Q: What does revPBE+D3(BJ) give for SnO in Pmn21 (+1% uniaxial strain along [001]) (remark: doubtful: it relaxed to a cell whose proportions differ from the given one's by over 8%)?
A: The harmonic mean of the directional hole effective masses is 1.070 m_e, the strain energy per atom is 0.181 meV atom⁻¹ and the uniaxial stress σ (positive in tension) is 0.348 GPa.

Task: estimate the r2SCAN result for LaYNb2O8 in P2.
Answer: harmonic mean of the directional hole effective masses 1.952 m_e

Q: What does PBEsol give for GaAl5P3As3 in P3m1 (-1% biaxial strain in the (0001) plane)?
A: The harmonic mean of the directional hole effective masses is 0.293 m_e, the strain energy per atom is 2.360 meV atom⁻¹ and the average in-plane stress (tensile positive) is -1.776 GPa.

Q: What does r2SCAN+D3(BJ) give for MgSn5O6 in Cm?
A: The harmonic mean of the directional hole effective masses is 0.782 m_e.

Q: What does GLLB-SC give for hexagonal BN (remark: doubtful)?
A: The harmonic mean of the directional hole effective masses is 1.092 m_e.

Task: estimate the PBEsol+D3(BJ) result for Al4S3Se3 in P2/m (-0.75% uniaxial strain along [100]) (remark: doubtful).
Answer: harmonic mean of the directional hole effective masses 0.585 m_e

Q: What does PBE+D3(BJ) give for Sn2GeSiO8 in Pm (+1% biaxial strain in the (001) plane)?
A: The harmonic mean of the directional hole effective masses is 1.648 m_e, the strain energy per atom is 1.768 meV atom⁻¹ and the average in-plane stress (tensile positive) is 2.610 GPa.

Q: What does r2SCAN give for La2ScAlO6 in I4/m?
A: The harmonic mean of the directional hole effective masses is 1.002 m_e.

Task: estimate the PBEsol result for ScIn2GaN4 in Cm (-1.5% biaxial strain in the (001) plane, other dimensions held) (remark: doubtful).
Answer: harmonic mean of the directional hole effective masses 1.142 m_e

Q: What does PBE give for Pb2ZrTiO6 in Pmm2 (+2% uniaxial strain along [001]) (remark: doubtful)?
A: The harmonic mean of the directional hole effective masses is 0.584 m_e.

Task: estimate the PBEsol result for AlBN2 in Cm (+1% biaxial strain in the (001) plane) (remark: doubtful).
Answer: harmonic mean of the directional hole effective masses 0.957 m_e

Task: estimate the PBE result for La2YLuO6 in P3m1 (-1% biaxial strain in the (0001) plane) (remark: doubtful).
Answer: harmonic mean of the directional hole effective masses 1.756 m_e

Task: estimate the r2SCAN result for MgCdZnO3 in Cm (remark: doubtful).
Answer: harmonic mean of the directional hole effective masses 0.836 m_e

Task: estimate the PBE result for Cu3NbSe3S in R3m (+2% biaxial strain in the (11-20) plane).
Answer: harmonic mean of the directional hole effective masses 0.673 m_e, strain energy per atom 3.657 meV atom⁻¹ and average in-plane stress (tensile positive) 1.336 GPa

Q: What does PBE give for InGa2P3 in Cmc21 (+2% uniaxial strain along [100])?
A: The harmonic mean of the directional hole effective masses is 0.201 m_e, the strain energy per atom is 2.925 meV atom⁻¹ and the uniaxial stress σ (positive in tension) is 2.110 GPa.

Task: estimate the r2SCAN result for Cs2ClBr in P4/mmm (-1.5% biaxial strain in the (001) plane).
Answer: harmonic mean of the directional hole effective masses 1.212 m_e, strain energy per atom 2.354 meV atom⁻¹ and average in-plane stress (tensile positive) -0.582 GPa

Q: What does PBE give for Ge3Hf3N8 in P-6?
A: The harmonic mean of the directional hole effective masses is 1.339 m_e.

Task: estimate the LDA result for AlIn3O6 in R-3 (remark: doubtful).
Answer: harmonic mean of the directional hole effective masses 1.343 m_e

Task: estimate the PBEsol result for cubic LaAlO3 (+2% uniaxial strain along [110], other dimensions held) (remark: doubtful).
Answer: harmonic mean of the directional hole effective masses 0.893 m_e

Task: estimate the PBE+D3(BJ) result for Mo2SSe3 in P-6m2.
Answer: harmonic mean of the directional hole effective masses 1.099 m_e

Task: estimate the PBE result for Zn5STe4 in R3m.
Answer: harmonic mean of the directional hole effective masses 0.184 m_e

Task: estimate the PBEsol result for Ta3VO10 in Pm (at 15 GPa).
Answer: harmonic mean of the directional hole effective masses 2.156 m_e

Task: estimate the WC result for YGaO3 in R-3c.
Answer: harmonic mean of the directional hole effective masses 1.162 m_e

Q: What does PBE give for In5Ga3N8 in P-4 (remark: doubtful: the gap is so narrow that the bands may be inverted)?
A: The harmonic mean of the directional hole effective masses is 0.075 m_e.

Task: estimate the PBE+D3 result for Cs2BiSbO4 in P1.
Answer: harmonic mean of the directional hole effective masses 3.465 m_e and total energy with respect to the C2 configuration with 100% unlike-atom pairs 0.990 meV atom⁻¹

Q: What does PBEsol give for Mg2TiSnO6 in R3 (-3.6% biaxial strain in the (10-10) plane, other dimensions held)?
A: The harmonic mean of the directional hole effective masses is 1.737 m_e, the strain energy per atom is 35.26 meV atom⁻¹ and the average in-plane stress (tensile positive) is -15.26 GPa.

Task: estimate the PBE+D3(BJ) result for Br2Cl3F3 in Cm (remark: doubtful).
Answer: harmonic mean of the directional hole effective masses 3.662 m_e

Q: What does PBEsol give for MgHgZnTe3 in C2221?
A: The harmonic mean of the directional hole effective masses is 0.211 m_e and the relative energy vs. Imm2 ordering is -0.163 meV atom⁻¹.

Q: What does PBEsol give for Ge3Si3N8 in R3 (remark: doubtful)?
A: The harmonic mean of the directional hole effective masses is 1.429 m_e.

Q: What does GFN1-xTB (tight binding) give for WMo3S8 in Imm2 (-0.5% biaxial strain in the (010) plane) (remark: doubtful: it relaxed to a cell whose proportions differ from the given one's by over 8%)?
A: The harmonic mean of the directional hole effective masses is 0.975 m_e, the strain energy per atom is 0.545 meV atom⁻¹ and the average in-plane stress (tensile positive) is -1.011 GPa.

Task: estimate the r2SCAN result for ScInGa2O6 in R3 (-1.5% biaxial strain in the (0001) plane).
Answer: harmonic mean of the directional hole effective masses 2.126 m_e, strain energy per atom 6.520 meV atom⁻¹ and average in-plane stress (tensile positive) -6.351 GPa

Task: estimate the r2SCAN+D3(BJ) result for 2H-AlN (-1.6% biaxial strain in the (10-10) plane).
Answer: harmonic mean of the directional hole effective masses 0.691 m_e, strain energy per atom 7.188 meV atom⁻¹ and average in-plane stress (tensile positive) -7.077 GPa